When a Ga atom (bonded to 4 O at 1.77 to 1.91 Å) in low-density amorphous InGaZnO4 (4.75 g/cm³) (defect-free, quenched sample 4) is calculated with r2SCAN (remark: such values missed their lab check; a learned potential made the glass), the quadrupole coupling C_Q of ⁷¹Ga is -25.0 MHz and the field-gradient asymmetry η is 0.88.